Simulation summary

hexagonal Cu$_{6}$ZnSn [No. 187] | r2SCAN | density 9.05 g/cm³ | energy above competing phases 36 meV/atom | cohesive energy 3.51 eV/atom | states at Fermi level 0.31 per eV per atom
post-perovskite MgGeO3 [Cmcm] | r2SCAN | density 5.29 g/cm³ | energy above competing phases 140 meV/atom | cohesive energy 5.03 eV/atom; vs measured: MgGeO3 (ilmenite, R-3): density 4.97 g/cm³
tetragonal YRhZnSi [No. 139] | r2SCAN | density 6.41 g/cm³ | energy above competing phases 175 meV/atom | cohesive energy 4.67 eV/atom | states at Fermi level 0.43 per eV per atom
Cu2NbO3 [Pca21] | r2SCAN | density 6.42 g/cm³ | energy above competing phases 35 meV/atom | states at Fermi level 0.16 per eV per atom